DFT results

NaLiZrF₆ (P312, No. 149) | r²SCAN+D3(BJ) | mean electronic dielectric constant ε∞: 2.154 | polarization-averaged long-wavelength refractive index: 1.468 | signed birefringence (nε − nω): 0.008